Compound, Symmetry, System, Theory, Remark, Result
titanium disilicide (TiSi2), No. 63, Ge-on-Ti substitution (GeTi), optB86b-vdW on r2SCAN geometries, not checked against measurements, solution energy of Ge relative to bulk Ge and bulk Ti 4.72 eV
nickel disilicide (NiSi2), No. 225, Mo-on-Si substitution (MoSi), PBEsol on r2SCAN geometries, not checked against measurements, solution energy of Mo relative to bulk Mo and bulk Si 1.32 eV
ditantalum nitride (Ta2N), No. 162, "Ar interstitial (Ar_i), lowest-energy site, relative to Ar gas", r2SCAN+rVV10 on rescaled r2SCAN geometries, "not checked against measurements; the lowest interstitial has a host atom off its site, which may take a high barrier to reach; in the undisturbed crystal it would dissolve less, bind to vacancies more strongly and perhaps move faster", energy of solution ΔE_sol (ZPE not included) 11.65 eV; heat of solution with the ZPE correction calculated in r2SCAN 11.70 eV
TiC, Fm-3m, "S trapped at a vacancy of Ti, S next to 5 Ti and 6 C, host C displaced off the lattice sites, including the vacancy's formation, S taken from H2S with release of H2, removed Ti referred to the pure element", r2SCAN+rVV10 on rescaled r2SCAN geometries, not checked against measurements, energy of solution ΔE_sol (ZPE not included) 6.02 eV; heat of solution with the ZPE correction calculated in r2SCAN 5.96 eV